First-principles data

- LaPtAuAl2, (100) film, about 9 Å thick (on the ordered crystal's own axes): HSEsol work function 3.96 eV
- hexagonal Sn3Pt2Sc3(10-10) in #189, 6.4 Å thin film: WC work function 3.92 eV
- IrVNbTi, thin film exposing the (110) face, with a thickness of about 13 Å: optB88-vdW work function 4.70 eV
- tetragonal Ga2Rh2Y(100) in #129, 6.3 Å thin film: r²SCAN+SOC work function 4.25 eV